Within HISS+SOC, Cd$_{3}$Hg$_{2}$S$_{4}$Te [Imm2] (+1.5% biaxial strain in the (100) plane) is found to have a theoretical E$_{g}$ of 0.8 eV.

GaAlBAs$_{3}$ [P3m1] was studied in DFT-r2SCAN, where its theoretical E$_{g}$ equals 0.5 eV.